Calculated properties

Ir diffusion along the coincidence-site-lattice interface between Rh(111) and Al-terminated α-Al2O3(0001), 3:1 supercell match, relative rotation 30°, with the strain (-2.2% and -2.2%) applied to Al2O3 | r2SCAN meta-GGA (remark: this method missed its lab check; an idealized interface; the cell's two interfaces act on each other across the thin layer) | energy penalty for substitutional occupancy by Ir relative to its most stable state there: 0.00 eV | energy of substitutional Ir paired with an Rh-site vacancy, relative to the lowest-energy Ir state there: 0.63 eV